We ran r2SCAN+rVV10 on a vacuum-separated HfO2 (011) slab containing 8 cation planes and constructed from the non-centrosymmetric orthorhombic structure (space group Pca2_1) (biaxially strained by -1.5%, positive and negative faces capped with OH⁻ and H⁺ respectively, 1 of each per 36 Å² cell, polar axis [001]) (remark: not checked against measurements) and found that its effective coordination number (ECN) in cation layer 1, counting from the positively polarised face is 5.6, its effective coordination number (ECN) in cation layer 2, counting from the positively polarised face is 6.5, its effective coordination number (ECN) in cation layer 3, counting from the positively polarised face is 6.8, its effective coordination number (ECN) in cation layer 4, counting from the positively polarised face is 6.8, its effective coordination number (ECN) in cation layer 5, counting from the positively polarised face is 6.8 and its effective coordination number (ECN) in cation layer 6, counting from the positively polarised face is 6.8.
When a vacuum-separated ZrO2 (001) slab containing 6 cation planes and constructed from the non-centrosymmetric orthorhombic structure (space group Pca2_1) (polar axis: c, cell area: 27 Å², H2O uptake: 2 per face per cell, face labels: as-cut polarization) is calculated with r2SCAN+rVV10 (remark: not checked against measurements; the film left that phase as it relaxed, and what it became depends on the search), the effective coordination number (ECN) in cation layer 1, counting from the positively polarised face is 6.7, the effective coordination number (ECN) in cation layer 2, counting from the positively polarised face is 6.7, the effective coordination number (ECN) in cation layer 3, counting from the positively polarised face is 6.7, the effective coordination number (ECN) in cation layer 4, counting from the positively polarised face is 6.7, the effective coordination number (ECN) in cation layer 5, counting from the positively polarised face is 6.7 and the effective coordination number (ECN) in cation layer 6, counting from the positively polarised face is 6.7.